{"formula": "hydroxylated m-HfO2(-111) with 2.3 terminal and 2.3 bridging OH groups per nm²", "case": "gain peak (mostly the O-H stretch of OH bonded to Hf) in the infrared difference spectrum (after less before, reacting groups only, field normal to the surface, 20 cm-1 line width) of the step (O)2HfCl2* + H2O → (O)2HfCl(OH)* + HCl (earlier: HfCl4 binds at O-H and loses Cl as HCl, then the grafted group loses Cl as HCl to another O-H), 1.3 nm² cell", "xc": "r²SCAN+rVV10", "remark": "such values missed their lab check in r2SCAN+rVV10; the product may have lower forms", "harmonic wavenumber [cm-1]": 3809}
{"formula": "stepped (000-1) surface of 4H-SiC (bilayer step height), all other surface sites capped by H", "case": "reaction SiH3* + H* → SiH2* + H2(g) (elimination from an adsorbed fragment; the group's H leaves with the other site's H) at an atom of a step's edge and the lower terrace's nearest (Si-SiH3 and C-H), 2.62 nm² cell", "xc": "transition-state theory on ωB97M-V//r²SCAN+rVV10 with a CCSD(T) cluster correction", "remark": "not checked against measurements", "log10 of the rate constant of crossing the barrier in s⁻¹ (1100 °C)": 0.6, "log10 of the rate constant of crossing the barrier in s⁻¹ (1350 °C)": 2.5, "log10 of the rate constant of crossing the barrier in s⁻¹ (1600 °C)": 3.9}